First-principles data

rhombohedral indium gallium aluminum antimonide InGa2Al2Sb5 [#160] by PBE -> theoretical E_gap (HOMO-LUMO) 0.000 eV
rhombohedral AlB3P2As2 [#160] by LDA -> theoretical E_gap (HOMO-LUMO) 0.157 eV, theoretical widest band gap in the vicinity of the Fermi level 0.216 eV
trigonal Mo2S2SeTe [#156], neutral Se antisite on the Mo site (SeMo) (next to 3 S and 3 Te), 24-atom simulation cell by LDA -> theoretical E_gap (HOMO-LUMO) 0.000 eV
orthorhombic tantalum niobium nitride TaNbN2 [#36], Hf on the Ta site (HfTa), 1-in-8 replacement by r2SCAN -> theoretical E_gap (HOMO-LUMO) 0.000 eV
rutile magnesium fluoride [#136], neutral H interstitial (H_i), 24-atom simulation cell by HSEsol -> theoretical E_gap (HOMO-LUMO) 3.982 eV, M_tot per cell 1 μB, maximum local spin moment 0.364 μB
In2PAs [P1] by PBE -> theoretical E_gap (HOMO-LUMO) 0.000 eV
AgCl [R-3m], Zn substituting for Ag, under -3% of biaxial strain in the (111) plane, 1 in 16 by GFN1-xTB (tight binding) -> theoretical E_gap (HOMO-LUMO) 0.000 eV
trigonal GeSi2 [#156], neutral vacant Ge site (VGe) (next to 4 Ge), 36-atom simulation cell by B3LYP -> theoretical E_gap (HOMO-LUMO) 0.000 eV, M_tot per cell 0.001 μB, maximum local spin moment 0.054 μB